{"compound": "Hf2RhPt9", "space_group": "No. 123", "method": "r2SCAN", "orbital-resolved DOS at E_F for Hf 5d (eV⁻¹ per Hf atom)": 0.21, "orbital-resolved DOS at E_F for Rh 4d (eV⁻¹ per Rh atom)": 2.00, "orbital-resolved DOS at E_F for Pt 5d (eV⁻¹ per Pt atom)": 0.59}
{"compound": "Nb3WS8", "space_group": "No. 160", "method": "r2SCAN+rVV10", "orbital-resolved DOS at E_F for Nb 4d (eV⁻¹ per Nb atom)": 1.21, "orbital-resolved DOS at E_F for W 5d (eV⁻¹ per W atom)": 0.12, "orbital-resolved DOS at E_F for S 3p (eV⁻¹ per S atom)": 0.13}
{"compound": "Cu3Ag", "space_group": "No. 12", "method": "r2SCAN", "orbital-resolved DOS at E_F for Cu 3d (eV⁻¹ per Cu atom)": 0.090, "orbital-resolved DOS at E_F for Ag 4d (eV⁻¹ per Ag atom)": 0.052}
{"compound": "Ti4GaC2Bi", "space_group": "No. 187", "method": "r2SCAN", "orbital-resolved DOS at E_F for Ti 3d (eV⁻¹ per Ti atom)": 0.61, "orbital-resolved DOS at E_F for Ga 4s (eV⁻¹ per Ga atom)": 0.020, "orbital-resolved DOS at E_F for Ga 4p (eV⁻¹ per Ga atom)": 0.15, "orbital-resolved DOS at E_F for C 2p (eV⁻¹ per C atom)": 0.037, "orbital-resolved DOS at E_F for Bi 6s (eV⁻¹ per Bi atom)": 0.028, "orbital-resolved DOS at E_F for Bi 6p (eV⁻¹ per Bi atom)": 0.31}
{"compound": "TaW2Mo8", "space_group": "No. 12", "method": "r2SCAN", "orbital-resolved DOS at E_F for Ta 5d (eV⁻¹ per Ta atom)": 0.31, "orbital-resolved DOS at E_F for W 5d (eV⁻¹ per W atom)": 0.33, "orbital-resolved DOS at E_F for Mo 4d (eV⁻¹ per Mo atom)": 0.40}
{"compound": "SrMg2Zn2Ga2", "space_group": "No. 166", "method": "r2SCAN", "orbital-resolved DOS at E_F for Sr 4d (eV⁻¹ per Sr atom)": 0.53, "orbital-resolved DOS at E_F for Zn 3d (eV⁻¹ per Zn atom)": 0.008, "orbital-resolved DOS at E_F for Ga 4s (eV⁻¹ per Ga atom)": 0.011, "orbital-resolved DOS at E_F for Ga 4p (eV⁻¹ per Ga atom)": 0.31}
{"compound": "TaCoRh2", "space_group": "No. 123", "method": "r2SCAN", "orbital-resolved DOS at E_F for Ta 5d (eV⁻¹ per Ta atom)": 0.24, "orbital-resolved DOS at E_F for Co 3d (eV⁻¹ per Co atom)": 0.97, "orbital-resolved DOS at E_F for Rh 4d (eV⁻¹ per Rh atom)": 0.29}
{"compound": "La2NiIr", "space_group": "No. 11", "method": "r2SCAN", "orbital-resolved DOS at E_F for La 5d (eV⁻¹ per La atom)": 0.58, "orbital-resolved DOS at E_F for La 4f (eV⁻¹ per La atom)": 0.061, "orbital-resolved DOS at E_F for Ni 3d (eV⁻¹ per Ni atom)": 0.26, "orbital-resolved DOS at E_F for Ir 5d (eV⁻¹ per Ir atom)": 0.19}
{"compound": "Ca8Cu2In", "space_group": "No. 12", "method": "r2SCAN", "orbital-resolved DOS at E_F for Ca 3d (eV⁻¹ per Ca atom)": 0.49, "orbital-resolved DOS at E_F for Cu 3d (eV⁻¹ per Cu atom)": 0.033, "orbital-resolved DOS at E_F for In 5s (eV⁻¹ per In atom)": 0.016, "orbital-resolved DOS at E_F for In 5p (eV⁻¹ per In atom)": 0.67}
{"compound": "Ca12Ag6In", "space_group": "No. 204", "method": "r2SCAN", "orbital-resolved DOS at E_F for Ca 3d (eV⁻¹ per Ca atom)": 0.64, "orbital-resolved DOS at E_F for Ag 4d (eV⁻¹ per Ag atom)": 0.021, "orbital-resolved DOS at E_F for In 5s (eV⁻¹ per In atom)": 0.006, "orbital-resolved DOS at E_F for In 5p (eV⁻¹ per In atom)": 0.97}
{"compound": "Sc6Ni2Ag", "space_group": "No. 71", "method": "r2SCAN", "orbital-resolved DOS at E_F for Sc 3d (eV⁻¹ per Sc atom)": 1.16, "orbital-resolved DOS at E_F for Ni 3d (eV⁻¹ per Ni atom)": 0.27, "orbital-resolved DOS at E_F for Ag 4d (eV⁻¹ per Ag atom)": 0.065}
{"compound": "La6Bi3Sb2Te", "space_group": "C2/m", "method": "r2SCAN+rVV10", "orbital-resolved DOS at E_F for La 5d (eV⁻¹ per La atom)": 0.35, "orbital-resolved DOS at E_F for La 4f (eV⁻¹ per La atom)": 0.048, "orbital-resolved DOS at E_F for Bi 6s (eV⁻¹ per Bi atom)": 0.001, "orbital-resolved DOS at E_F for Bi 6p (eV⁻¹ per Bi atom)": 0.063, "orbital-resolved DOS at E_F for Sb 5s (eV⁻¹ per Sb atom)": 0.001, "orbital-resolved DOS at E_F for Sb 5p (eV⁻¹ per Sb atom)": 0.056}
{"compound": "Y6Pd5Zn", "space_group": "Cmmm", "method": "r2SCAN", "orbital-resolved DOS at E_F for Y 4d (eV⁻¹ per Y atom)": 0.75, "orbital-resolved DOS at E_F for Pd 4d (eV⁻¹ per Pd atom)": 0.20, "orbital-resolved DOS at E_F for Zn 3d (eV⁻¹ per Zn atom)": 0.013}
{"compound": "VGa", "space_group": "No. 11", "method": "r2SCAN", "orbital-resolved DOS at E_F for V 3d (eV⁻¹ per V atom)": 0.18, "orbital-resolved DOS at E_F for Ga 4s (eV⁻¹ per Ga atom)": 0.019, "orbital-resolved DOS at E_F for Ga 4p (eV⁻¹ per Ga atom)": 0.058}
{"compound": "ordered MnFe2Ge0.5Si0.5", "space_group": "No. 166", "method": "r2SCAN", "orbital-resolved DOS at E_F for Mn 3d (eV⁻¹ per Mn atom)": 0.36, "orbital-resolved DOS at E_F for Fe 3d (eV⁻¹ per Fe atom)": 0.74, "orbital-resolved DOS at E_F for Ge 4s (eV⁻¹ per Ge atom)": 0.008, "orbital-resolved DOS at E_F for Ge 4p (eV⁻¹ per Ge atom)": 0.12, "orbital-resolved DOS at E_F for Si 3p (eV⁻¹ per Si atom)": 0.11}
{"compound": "RuPdGa2", "space_group": "No. 123", "method": "r2SCAN", "orbital-resolved DOS at E_F for Ru 4d (eV⁻¹ per Ru atom)": 0.56, "orbital-resolved DOS at E_F for Pd 4d (eV⁻¹ per Pd atom)": 0.23, "orbital-resolved DOS at E_F for Ga 4s (eV⁻¹ per Ga atom)": 0.057, "orbital-resolved DOS at E_F for Ga 4p (eV⁻¹ per Ga atom)": 0.17}